Calculated properties

| compound | system | theory | remark | d<sub>min</sub>(O_ads-W_surf) [Å] |
|---|---|---|---|---|
| EtOH adsorbed on bare tetragonal W2N(001), of the β-Mo2N type | molecular adsorption, coverage 0.68 nm⁻² | vdW-DF2 | the surface is metastable, as it has a lower form | 2.27 |